First-principles data

## amorphous Ge31As12Se57
a learned potential results
density: 4.260 g/cc
total atom concentration: 33.527 atoms/nm³
mean coordination number (MCN): 2.757